Simulation summary

Compound, Space group, System, measured, Method, Remark, Result
AuMo2N3, P-6m2, -, -, DFT-r2SCAN, -, net magnetic moment 0.00 μB per atom
Ti2Pd2In, P4/mbm, -, -, DFT-PBEsol, -, net magnetic moment 0.00 μB per atom
CdBe3Te4, Pmn21, (210) surface, -, r2SCAN+rVV10, -, surface energy 0.44 J/m²
Tl2Cd23Be5S30, P1, -, -, r2SCANh, -, formation energy -0.83 eV per atom
RhIrIn6, Cmmm, -, -, DFT-r2SCAN, -, bulk modulus 92 GPa
Mo9O23F8, P1, -, -, r2SCAN+U+rVV10, -, net magnetic moment 0.00 μB per atom
CsCuSnS3, P2221, -, -, "r2SCAN+rVV10, with faces that a learned potential relaxed and DFT didn't", -, "formation energy of a 5 nm particle, from slabs that a learned potential relaxed and DFT didn't -0.672 eV per atom"
Cd2CoMnSi2O10, P-1, -, -, DFT-HSE06, -, theoretical least direct gap 2.00 eV
Sr2Ce2O5, Cmcm, -, -, r2SCANh, the magnetic order is undecided, largest atomic moment 0.93 μB; magnetisation 0.15 T; lead of parallel spins over the best other order -1 meV per magnetic atom
FeNi2Pd3, Cmmm, -, -, DFT-r2SCAN, -, shear modulus 78 GPa; Young's modulus 206 GPa
Nb2O5, C2/m, -, Nb2O5 (phase not stated): band gap = 3.4 eV (approximate), DFT-HSE06, -, theoretical band gap 3.62 eV
CuAl3, P4/mmm, -, -, DFT-r2SCAN, -, formation energy -0.10 eV per atom